Calculated properties

At the rev-vdW-DF2 level, the reaction Ru(dmpd)2* → Ru(CH3C(CH)CHC(CH2)CH3)(dmpd)* + H* on Ru(0001) precovered with 0.6 dmpd per nm² (1.59 nm² cell, dmpd: 2,4-dimethylpentadienyl) (remark: this method missed its lab check on clean surfaces' barriers; any barrier to entering the layer is left out) shows an E$_{TS}$ relative to the gas-phase reactant of -1.03 eV.